Task: estimate the PW91 result for RhAl3 [P4/mmm] (remark: doubtful).
Answer: average band velocity magnitude at EF 7.233 10⁵ m/s